Calculated properties

Crystal  System  Method  Remark  A_iso(²⁹Si) [MHz]  Anisotropic ²⁹Si hyperfine constant b (A∥ = a + 2b) [MHz]
c-Si  (Cᵢ + Ga_Si) complex, charge 0, spin 1/2, about C2v symmetry, nucleus: Si with 1 C at 1.82 Å and 3 Si at 2.33 to 2.46 Å, 1.82 Å from the atom with the most spin, mean of 2 alike  r2SCAN on HSE06 geometries  the isotropic part lacks core polarization  32.6  -0.82